tetragonal zirconia (101) on hafnium disulfide (0001) by r²SCAN+rVV10 with HSE06 band edges -> valence band lineup (ZrO2 measured from HfS2) -0.769 eV, conduction band lineup (ZrO2 measured from HfS2) 3.08 eV
rhombohedral lanthanum aluminate (11-20)/tellurium (10-10) interface by r²SCAN+rVV10 -> work of separation 0.366 J m-2, shortest interfacial contact distance 2.99 angstrom, interfacial dipole shift 0.178 eV
sodium magnesium fluoride (001) on gadolinium scandate (100) by r²SCAN+rVV10 with HSE06 band edges (remark: 4f levels left out) -> valence band lineup (NaMgF3 measured from GdScO3) -3.69 eV, conduction band lineup (NaMgF3 measured from GdScO3) -0.368 eV
indium arsenide (100)/bismuth indate (110) interface, coincidence cell 2 by r²SCAN+rVV10 -> work of separation 1.11 J m-2, shortest interfacial contact distance 2.11 angstrom, interfacial dipole shift 0.490 eV
selenium (10-10) on BaAgSb (10-12) by r²SCAN+rVV10 with HSE06 band edges -> valence band lineup (Se measured from BaAgSb) -1.48 eV, conduction band lineup (Se measured from BaAgSb) -0.258 eV
P-3m1 Ti2O(0001) on F-43m AlSb(111)A, fit 2 by r²SCAN+rVV10 (remark: this method failed a lab check: work of separation) -> work of separation 2.65 J m-2
tungsten–indium arsenide (110) interface by DFT (r2SCAN) -> interfacial energy 1.91 J m-2
Pm-3m BaSnO3(100) on F-43m GaAs(100), fit 2 by r²SCAN+rVV10 with HSE06 band edges -> valence band lineup (BaSnO3 measured from GaAs) -1.84 eV, conduction band lineup (BaSnO3 measured from GaAs) -0.565 eV
θ-CuAl2 in I4/mcm by DFT (r2SCAN) -> crystallographic density Dx 4.52 g/cm^3, E_hull (compound itself excluded from the hull) 52 meV atom⁻¹, cohesive energy of the solid 3.85 eV/atom, density of states at the Fermi level 0.32 per eV per atom; vs experiment: density 4.357 g/cm³ (C16)
interface of GaAs0.25Sb0.75 with aluminum arsenide, strained to In0.77Ga0.23P (001) by HSE06 + spin-orbit coupling -> conduction band lineup (AlAs measured from GaAs0.25Sb0.75) -0.172 eV, valence band lineup (GaAs0.25Sb0.75 measured from AlAs) 1.28 eV, theoretical bandgap of GaAs0.25Sb0.75 0.696 eV, theoretical bandgap of AlAs 1.81 eV
Fm-3m Ag(111) on Fm-3m CaO(100) by r²SCAN+rVV10 -> shortest interfacial contact distance 2.61 angstrom, interfacial dipole shift 1.66 eV
barium telluride (100) on distrontium silicide (100) by r²SCAN+rVV10 with HSE06 band edges -> valence band lineup (BaTe measured from Sr2Si) -1.68 eV, conduction band lineup (BaTe measured from Sr2Si) -0.426 eV
palladium (110)/cubic zinc sulfide (110) Schottky contact by r²SCAN+rVV10 with HSE06 band edges (remark: this method failed a lab check: a barrier's change between two metals on one substrate) -> electron injection barrier 1.59 eV, hole injection barrier 1.82 eV; vs experiment: Pd on ZnS: Schottky barrier for electrons 1.87 eV (300 K, n-type, highest reported value)
aluminum antimonide (110)/copper indium telluride (110) interface by r²SCAN+rVV10 -> work of separation 1.20 J m-2, shortest interfacial contact distance 2.53 angstrom, interfacial dipole shift 0.0406 eV
interface of calcium stannate with lead titanate, strained to SrHf0.25Ti0.75O3 (001) by a dielectric-dependent hybrid + spin-orbit coupling (remark: this method failed a lab check: barrier for electrons) -> conduction band lineup (PbTiO3 measured from CaSnO3) -0.682 eV
F-43m AgI(110) on C2/m CuNbO3(110), fit 2 by r²SCAN+rVV10 -> work of separation 0.372 J m-2, shortest interfacial contact distance 2.23 angstrom, interfacial dipole shift -0.345 eV